DFT results

compound	symmetry	system	theory	remark	result
hexagonal gallium(III) nitride	-	vacant gallium site neighboring a vacant nitrogen site (Va_Ga–Va_N), spin magnetic moments of 1 and 0 μB in charge states +1 and 0, respectively	DD-r2SCAN	from an extrapolated curve; such barriers missed their lab check, and real ones can be far lower	Eb,p (classical, CC diagram, q = 0 before capture) 0.45 eV
α-aluminum oxide	-	substitutional cobalt on the aluminum site (Co_Al), charge-neutral	r2SCAN meta-GGA	-	Co displacement from the ideal lattice site 0.08 angstrom
a-SiO2 with an OH site density of 4.1 sites/nm²	-	reaction O-[C4H12NSi]* + Hf(MeCp)2Me(OMe) → O-Hf(MeCp)2(OMe)* + [C4H12NSi]Me (Hf(MeCp)2Me(OMe) = methoxo(methyl)bis(methylcyclopentadienyl)hafnium) at a full inhibitor layer of bis(dimethylamino)dimethylsilane (bound by SiMe2(NMe2)2 + H* → SiC4H12N* + C2H7N; 2.1 per nm²), less one molecule per cell,, supercell area of 1.45 nm²	rev-vdW-DF2//r2SCAN+rVV10	not checked against measurements; one patch of a glass that a learned potential made; the reference layer relaxed to a lower form; the slab has a lower form	reaction energy to the adsorbed products, relative to the separated reactants 0.03 eV; reaction energy to the fully separated products, referenced to the separated reactants -0.21 eV
substrate-free HfO2 film with a thickness of 8 cation layers, cut parallel to the (101) plane of the polar Pca21 crystal	-	polar c axis, coverage of 5 H2O per 36 Å² on each face	one-shot HSE06 on r2SCAN+rVV10 orbitals and geometries	not checked against measurements	energy of the parent bulk crystal relative to the bulk monoclinic (P21/c) phase 71.9 meV per cation
reaction RuCp2(g) + 2 HCHO(g) → Ru(s) + 5 C2H2(g) + 2 CO(g) + 2 H2(g)	-	-	ωB97M(2) with measured sublimation enthalpies	the same calculation in ωB97M-V missed its lab check	ΔHr at 298 K 10.21 eV
gaseous H2S	-	name: hydrogen sulfide	r2SCAN-D4//ωB97X-D3(BJ)	not checked against measurements	IE_ad 10.29 eV
gaseous GaH2Et	-	name: ethyldihydridogallium	binary-encounter-Bethe (BEB) theory on Hartree-Fock orbitals with an ωB97M-V threshold	not checked against measurements	peak total electron-impact ionisation cross-section 9.52 Å²; electron energy E_max at peak ionization cross section 72 eV
YNi4Si	Cmmm	r2SCAN structure, axes c < a < b	HSE06 + Boltzmann transport with a constant relaxation time	the same calculation in r2SCAN missed its lab check on Hall coefficients for a constant mean free path	295 K ordinary Hall coeff. (low field, B along a, − for electrons, + for holes) 0.190 ×10⁻¹⁰ m³/C; ordinary Hall coefficient R0 at 295 K in a weak field parallel to b (negative for electron-like carriers) 0.312 ×10⁻¹⁰ m³/C; initial slope dρ_H/dB of the ordinary Hall resistivity at 295 K for B ∥ c (negative if electron-like) -0.698 ×10⁻¹⁰ m³/C; orientationally averaged weak-field ordinary Hall coefficient at 295 K -0.065 ×10⁻¹⁰ m³/C
Al at the Σ5 symmetric tilt grain boundary on the (210) plane with [001] tilt axis in fcc Rh	-	0.81 nm² per solute atom	DFT (PBEsol)	the same calculation in r2SCAN missed its lab check	segregation energy at the most stable site, relative to a substitutional site in bulk Rh (negative = favorable segregation) -0.35 eV
low-density amorphous InGaZnO4 (5.24 g/cm³)	-	O atom (bonded to 1 In, 1 Ga and 1 Zn; 2.29 Å from the defect) at interstitial H (charge -1; as a hydroxyl; nearest metals Zn at 2.4 Å, In at 2.7 Å, Zn at 2.8 Å, In at 2.9 Å and In at 2.9 Å)	LAK on r2SCAN geometries	such values missed their lab check; a learned potential made the glass; it may ionize in a larger cell; metals trap two of the electrons, and in HSE06 such forms are almost never as stable as charge +1	electric quadrupole coupling constant C_Q of the O-17 nucleus 4.94 MHz
the reaction 2 TaCl5(g) + 11 Al(CH3)3(g) → Ta2Al(s) + 10 Al(CH3)2Cl(g) + 13 CH3(g)	-	-	optB88-vdW//rev-vdW-DF2	this method missed its lab check, putting depositions too far uphill	ΔE_rxn (electronic) 18.50 eV; free energy change of the reaction at 200 °C, 1 bar of each gas 10.65 eV; free energy change of the reaction at 300 °C, 1 bar of each gas 9.24 eV; free energy change of the reaction at 400 °C, 1 bar of each gas 7.85 eV
gas-phase dissociative electron attachment e⁻ + BH2(tBu) → BH2⁻ + tBu	-	-	CCSD(T)//ωB97X-D3(BJ)	not checked against measurements; a ground state's spin is unsure	thermodynamic threshold (T = 0 K) 3.84 eV
bare Mo(110)	-	surface Mo atom (bonded to 10 Mo, and to O of the adsorbate; level with the adsorbate-free surface's top heavy atom; one of 3 alike) beside intact adsorbed HCOOH, coverage 0.89 per nm²	PBEsol ΔSCF on r2SCAN+rVV10 geometries	-	Fermi-referenced Mo 3d5/2 XPS binding energy calibrated to a single measured peak 227.83 eV; ΔEB(Mo 3d5/2) relative to the substrate line -0.06 eV
CaAuBi	F-43m	relaxed using the r2SCAN functional	r2SCAN meta-GGA	without dispersion, so weakly bound layers or chains may lie too far apart	average carrier speed at the Fermi level 5.76 ×10⁵ m/s
one yttrium atom on free-standing monolayer 1H-WS2 with a vacancy of one tungsten and three of its sulfur neighbours (cut from the upper face)	-	-	RPBE on r2SCAN+rVV10 geometries	the same calculation in r2SCAN+rVV10 missed its lab check	E_sheet + E_free atom − E_sheet+atom at the most stable site 5.94 eV; relative energy of the permeation transition state (reference: isolated atom) -5.11 eV; energy of the lowest-energy site referenced to the adatom on the pristine sheet -4.70 eV; energy difference between the penetration transition state and an adatom on the pristine sheet, positive if the transition state is higher -3.88 eV
two-atom system of uncharged Cr and Rb in free space	-	lowest-lying state found, rV(r)/(Z_1Z_2) in atomic units	scalar-relativistic r2SCAN	not checked against measurements	V(r)/[Z₁Z₂e²/(4πε₀r)] at a separation of 1.2 Å 0.00499; V(r)/[Z₁Z₂e²/(4πε₀r)] at a separation of 1.3 Å 0.00365; V(r)/[Z₁Z₂e²/(4πε₀r)] at a separation of 1.4 Å 0.00267; V(r)/[Z₁Z₂e²/(4πε₀r)] at a separation of 1.5 Å 0.00197; V(r)/[Z₁Z₂e²/(4πε₀r)] at a separation of 1.6 Å 0.00143; V(r)/[Z₁Z₂e²/(4πε₀r)] at a separation of 1.8 Å 0.000763
clean (100) surface of silicon with p(2×2) ordering of buckled dimers	-	Br atom (bonded to Si of the surface) of reacted SiBr4 (split into Br3Si (on Si) and Br (on Si)), adsorbed at a surface density of 0.85 × 10¹⁴ per cm²	r2SCAN ΔSCF on r2SCAN+rVV10 geometries	its lab check passed, but had no case like this; other products may be lower	Br 3d5/2 BE (vs. E_vac of the adsorbate-free surface, one-point calibration to experiment) 74.17 eV
the gas-phase reaction [BaI2]2 → 2 BaI2	-	-	a collision-limit estimate on ωB97M-V//PBE0-D3(BJ)	not checked against measurements	log10 k∞ (s⁻¹), upper bound, 200 °C -4.8; log10 k∞ (s⁻¹), upper bound, 300 °C -0.4; log10 k∞ (s⁻¹), upper bound, 400 °C 2.6
AlMe3 adsorbed on bare rutile GeO2(110)	-	non-dissociative adsorption, θ = 0.93 nm⁻²	rev-vdW-DF2//r2SCAN+rVV10	not checked against measurements; the gap nearly closes, so it's sensitive to the cell and method; depends on the slab's thickness; at best metastable, as a reacted form is lower in r2SCAN+rVV10	adsorption energy referenced to half a gas-phase Al2Me6 dimer -0.67 eV
dissociative electron attachment to gas-phase VO2F yielding VOF⁻ + O	-	-	PBE0-D3(BJ)//ωB97X-D3(BJ)	not checked against measurements	thermodynamic threshold (T = 0 K) 3.53 eV
non-crystalline In-Ga oxide of metal composition In:Ga = 1:1	-	In atom (bonded to 5 O; 2.99 Å from the defect) at interstitial H (charge +1; as a hydroxyl; nearest metals Ga at 2.5 Å, Ga at 2.6 Å, In at 2.7 Å, In at 3.0 Å and In at 3.0 Å)	r2SCAN meta-GGA	not checked against measurements; a learned potential made the glass; without the cell's charged background, about 0.2 eV higher per unit of positive charge; with the core hole its sign may differ	ΔEB(In 1s, initial state) with respect to the pristine-film In average 0.07 eV; In 1s binding energy shift in the initial-state approximation, relative to the same atom without the defect 0.11 eV
dissociative electron ionisation of an isolated RuHF molecule giving neutral RuF, H⁺ and 2 outgoing electrons	-	-	ωB97M-V//ωB97X-D3(BJ)	not checked against measurements; unsure, as CCSD(T) disagrees; a ground state's spin is unsure	thermodynamic threshold (T = 0 K) 16.00 eV
YAl3N4	Cm	substitutional chromium on the yttrium site (Cr_Y), chemically ordered alloy	DD-RSH-CAM	this method missed its lab check on levels	emission FWHM at 300 K for hole capture in charge state 0 0.67 eV
cyclo[C(CH3)CH2CH2CH2CH]* on Ir(111)	-	-	optB88-vdW//rev-vdW-DF2	the same calculation in rev-vdW-DF2 missed its lab check	binding energy to the surface (negative if bound) -1.41 eV; formation energy w.r.t. CH4(g) + H2(g) 3.83 eV
Mg substituting for Al at the 180° domain wall on (10-10) in wurtzite AlN	-	zigzag IDB*, εxx = εyy = -2% with z along the polar axis, charge q = -1, 1 defect per 92 Å² of domain wall, wall displaced as a flat plane	LDA on r2SCAN+rVV10 geometries	not checked against measurements	domain-wall propagation barrier in the absence of the defect, at equal wall area 3.702 eV
In in place of one Ni atom in the top plane of the ferromagnetic Ni(111) surface	-	-	RPBE on rescaled rev-vdW-DF2 geometries	the same calculation in rev-vdW-DF2 missed its lab check on pure metals	substitutional formation energy E_f (μ_In from gaseous InH3 minus 3/2 H2, μ_Ni from ferromagnetic solid Ni) -2.76 eV; impurity segregation energy, E(this site) − E(same site type 4.0 Å deep) -1.48 eV
an adlayer of Me-amd on Co(0001)	-	1.33 nm² cell, Me-amd: N,N'-dimethylacetamidinate	rev-vdW-DF2	-	surface work function at 0.8 adsorbates/nm² 4.09 eV; mean net charge per adsorbate from Bader analysis, coverage 0.8 per nm² -0.44 e; surface work function at 1.5 adsorbates/nm² 3.41 eV; mean net charge per adsorbate from Bader analysis, coverage 1.5 per nm² -0.50 e; surface work function at 2.3 adsorbates/nm² 2.95 eV; mean net charge per adsorbate from Bader analysis, coverage 2.3 per nm² -0.54 e
cluster of 4 Mn atoms on the bare TiN(100) surface	-	putative global minimum, unreacted with the surface	RPBE	the same calculation in r2SCAN+rVV10 missed its lab check	Eb = [n E_adatom/slab − E_cluster/slab − (n − 1) E_slab]/n 0.86 eV; ΔE for detaching one adatom to infinite separation on the surface 1.40 eV; average binding energy per atom of the supported cluster, free-atom reference (positive = bound) 1.88 eV; E_frag (2 + 2 atoms, fragments adsorbed) 1.55 eV
gas-phase dissociative ionization e⁻ + ZrCl4(NHMe2) → ZrCl3(NHMe2) + Cl⁺ + 2 e⁻	-	-	B2GP-PLYP-D3(BJ)//ωB97X-D3(BJ)	not checked against measurements	thermodynamic threshold (T = 0 K) 17.67 eV
amorphous In-Zn oxide (In:Zn = 2:1)	-	In atom (bonded to 5 O; to 6 O without the defect; 2.92 Å from the defect) at interstitial H (charge +1; as a hydroxyl; nearest metals In at 2.4 Å, In at 2.7 Å, In at 2.8 Å, In at 2.9 Å and In at 3.3 Å)	LAK on r2SCAN geometries	such values missed their lab check, which had only other elements; a learned potential made the glass	¹¹⁵In C_Q 178 MHz
SiO2 film on the Si(001) substrate in model 3	-	Si atom (bonded to 1 O at 1.64 Å and 3 Si at 2.32 to 2.35 Å; 3.0 Å from the defect's centre; 2.4 Å into the Si from the interface) at a regular Si-Si bond with added H (charge 0; spin moment 1 μB; 0.5 Å into the Si from the interface) in a stack	PBEsol ΔSCF on HSE06 geometries	atoms' shifts narrowly missed their lab check; one small model of the interface; the passivant doesn't stay bonded at the defect; the named bond stays whole, and another breaks; the frozen core made Si's shifts 12% too large in test molecules	Si 2p core-level shift in the initial-state approximation, with respect to the same atom in the absence of the defect 0.03 eV; final-state component of the Si 2p CLS vs. the same atom in the defect-free cell 0.00 eV
aqueous-phase peracetic acid oxidation of the Ge-Si bond in a GeH(SiH3)(OH)-SiH3 cluster representing SiGe	-	stepwise oxidation mechanism, 3 additional explicit waters, etchant concentration 1 mol/L	ωB97M-V/C-PCM//B3LYP-D4	this method missed its lab check; ωB97M-V's barriers for Ge and SiGe are far above those from measured etch rates	Gibbs free energy of activation ΔG‡ at 25 °C for the greatest climb from the reactants or any previously reached minimum 90.3 kJ/mol; log₁₀(k_TST/s⁻¹) per bond (25 °C, [etchant] = 1 M) -3.0